Task: estimate the r2SCAN on HSE06 geometries result for Ga-site Os in monoclinic Ga$_2$O$_3$ (charge +2, spin 3/2, on the Ga site with 6 O at a mean 2.00 Å, about Cs symmetry, nucleus: Ga with 4 O at 1.81 to 1.93 Å, 3.47 Å from the atom with the most spin, mean of 2 alike) (remark: the isotropic part lacks core polarization; in a test radical the isotropic part was over 25% off the all-electron value).
Answer: A$_{iso}$(⁶⁹Ga) 8.95 MHz and Ga-69 dipolar hyperfine constant A$_{dip}$ (A∥ = A$_{iso}$ + 2A_dip) 0.99 MHz

Q: What does r2SCAN give for a Ga atom (bonded to 4 O and 1 H; to 4 O without the defect; 1.87 Å from the defect) at interstitial H (charge -1; as H on metal; nearest metals Zn at 1.6 Å, Ga at 1.9 Å, Ga at 2.9 Å, Ga at 2.9 Å and Ga at 3.0 Å) in amorphous Ga-Zn-O with Ga:Zn = 2:1 (remark: not checked against measurements; a learned potential made the glass; usually not the lowest form at this charge; without the cell's charged background, about 0.2 eV higher per unit of positive charge; with the core hole its sign may differ)?
A: The initial-state contribution to the Ga 1s binding energy shift from the average over Ga atoms in the defect-free film is -0.37 eV and the defect-induced initial-state shift in the Ga 1s binding energy of the same atom is -0.22 eV.

Task: estimate the rev-vdW-DF2//r2SCAN+rVV10 result for the ligand transfer F* + CCl4 → Cl* + CFCl3, which hands Cl to a top Si atom (originally bonded to 3 O and 1 F) on (101) surface of α-cristobalite SiO$_2$ with 4.9 F/nm² (1.63 nm² cell) (remark: not checked against measurements).
Answer: E$_{ads}$ before reaction (negative = bound) -0.29 eV, reaction energy from the separated reactants to the separated products 0.31 eV, ΔE$_{rxn}$ (separated reactants → adsorbed products, before desorption) 0.03 eV and desorption energy of the product molecule 0.28 eV

Q: What does TASK give for interstitial H defect near the a-SiO$_2$/β-Ga$_2$O$_3$ interface with ($\bar{2}$01) orientation (1.6 Å into the amorphous SiO2 from interface 2, bonded to 1 O at charge +1, bonded to 1 Ga at charge -1) (remark: one site in one model; shallow levels aren't counted; its depth differs with its charge)?
A: The stable charge state at E$_F$ = VBM of β-Ga$_2$O$_3$ is 1 e and the most stable charge state q with Fermi level at the conduction-band minimum of β-Ga$_2$O$_3$ is -1 e.

Q: What does LAK on r2SCAN geometries give for an In atom (bonded to 6 O; 3.86 Å from the defect) at interstitial H (charge -1; as H on metal; nearest metals In at 1.8 Å, In at 2.0 Å, Ga at 2.9 Å, In at 3.1 Å and In at 3.3 Å) in amorphous In-Ga-O with In:Ga = 3:1 (remark: such values missed their lab check, which had only other elements; a learned potential made the glass; usually not the lowest form at this charge)?
A: The quadrupole coupling constant C_Q of ¹¹⁵In is -141 MHz.

Q: What does LDA give for polar orthorhombic (Pca21) Hf0.5Zr0.5O2 with La on 6.25% of the cation sites and W on 3.12% of the cation sites (stress-free, one quasi-random Zr15Hf14La2WO64 cell, single domain, axis 1 the long one and 3 along the polarization as counted from fluorite) (remark: not checked against measurements)?
A: The piezoelectric strain coefficient d$_{33}$ is -3.6 pm/V, the piezoelectric strain coefficient d$_{31}$ is -2.0 pm/V, the piezoelectric strain coefficient d$_{32}$ is -1.9 pm/V, the piezoelectric strain coefficient d$_{15}$ is -2.0 pm/V, the piezoelectric strain coefficient d$_{24}$ is 8.9 pm/V and the clamped-film piezoelectric coefficient d33,f along c is -5.00 pm/V.

Task: estimate the PBEsol on r2SCAN geometries result for an extra Ti atom in OSG (SiCOH) in which one quarter of the bridges are CH$_2$ (mean over cells' lowest sites) (remark: not checked against measurements; the glass is a bond-switching model; inside a band).
Answer: (+3/+2) thermodynamic transition level above the valence band edge -0.16 eV

Q: What does r2SCAN give for Os diffusion via vacancies in Al3 Ru2 in I4/mmm, #139 (on Ru's site, paired with a vacancy of Ru)?
A: The magnetic moment of Os in the lowest-energy state is 0 Bohr magnetons, the defect relaxation volume in the ground state is -0.9 Å³, the shortest Os-Al distance in the lowest-energy state is 2.53 Å and the shortest Os-Ru distance in the lowest-energy state is 2.99 Å.

Q: What does r2SCAN+rVV10 give for rhodium (100) surface, bare before adsorption, with 3.5 × 10¹⁴ I atoms/cm² adsorbed (1.15 nm² cell) (remark: from a provisional projection; its electronic state is in doubt; r2SCAN+rVV10's magnetism here may be an artefact)?
A: The mean I-Rh ICOHP for added I bonded to 4 Rh is -1.67 eV and the mean ICOBI per I–Rh bond, added I with 4 Rh neighbours is 0.28.

Task: estimate the result of a mean-field microkinetic model on RPBE//rev-vdW-DF2 (worse than guessing on published processes) for thermal ALD of Cu on Cu(111) from Cu(dmap)2, then O2, then NH3 (doses: 10 Pa for 2 s then 100 Pa for 10 s then 100 Pa for 10 s, with 5 s purges, dmap: 1-dimethylamino-2-propoxide) (remark: this model missed its lab check; deposition by the precursor itself is probably false at low temperatures; the precursor already loosens a ligand as it lands; the model has no sink for the precursor's carbon, so any that stays limits growth; saturation is unsure, as dense layers rebuild the surface; no growth of Cu, with solid Cu3N (which is unstable to its elements at 300 °C, and so stands for an impure film) favoured; that may be false, as this functional puts deposition too far uphill).
Answer: net per-cycle Cu growth at 200 °C 0.00 atoms/nm²

Task: estimate the RPBE on r2SCAN geometries result for a Ge interstitial in Pd2 Si1 in P$\bar{6}$2m, #189 (remark: not checked against measurements).
Answer: Ge defect formation energy (reference: elemental bulk Ge) 0.23 eV

Task: estimate the rev-vdW-DF2 result for an ordered monolayer of the thiol C11H25NS (R-SH → RS* + ½ H2, R = 11-aminoundecyl) on bare Al(111) surface (4.15 molecules per nm², 2 per cell) (remark: this kind of calculation missed its lab check).
Answer: ML thickness (top atom of uncoated substrate to top atom of film, leaving out H) 13.3 Å

Task: estimate the r2SCAN result for Fe on Mg's site in MgO in Fm-3m (net spin 4 μB at charge +2 and 5 μB at charge +1) (remark: from an extrapolated curve; such barriers missed their lab check, and real ones can be far lower).
Answer: classical h⁺ capture barrier (CCD curve crossing, q$_{initial}$ = +1) 0.27 eV and Marcus barrier height for hole trapping at the defect with charge +1 0.28 eV

Task: estimate the HSE06 result for the C–O complex (C$_{\mathrm{B}}$–O$_{\mathrm{N}}$) in B1 N1 in F$\bar{4}$3m, #216 (charge -1, spin 1/2, about Cs symmetry, nucleus: C with 2 N at 1.43 Å and 1 B at 1.58 Å, part of the defect and with the most spin).
Answer: smallest-magnitude principal value of the ¹³C hyperfine tensor 240 MHz, middle principal component of the carbon-13 HFC tensor (ordered by magnitude) 240 MHz, largest-magnitude principal value of the ¹³C hyperfine tensor 474 MHz and core contribution to A$_{iso}$(¹³C) -88.2 MHz

Q: What does r2SCAN+rVV10 give for an interstitial O defect in the near-interface region of an amorphous SiO$_2$/monolayer MoS$_2$ stack (0.1 Å into the monolayer MoS2 from interface 1, bonded to 1 S at charge 0, bonded to 1 S at charge -2, Fermi level at the VBM of monolayer MoS2, against O2 molecules) (remark: one site in one model; includes a wider rearrangement of the stack; not converged with the cell's size; not checked against measurements)?
A: The formation energy of the defect with charge q = -2 is 3.20 eV.

Task: estimate the rev-vdW-DF2 result for the reaction MoHCp(CO)3* → MoHCp(CO)2* + CO* on Mo(110) precovered with 9.1 NH per nm² (1.75 nm² cell) (remark: this method missed its lab check on clean surfaces' barriers; the layer has a lower arrangement that the search missed).
Answer: E$_{TS}$ − E(gas-phase reactant) -3.99 eV and TS energy shift, covered minus clean surface, gas-referenced 1.45 eV